DFT results

[optPBE-vdW] Co1 Mn2 Sb1 (space group F-43m), Vac_Sb×, cell size N_atoms = 32: density of electronic states g(E) within roughly 0.4 eV on either side of the Fermi level = 1.016 states/eV per atom, spin polarization around the Fermi energy = 7.54 %, maximum atom-resolved spin moment = 3.501 μ_B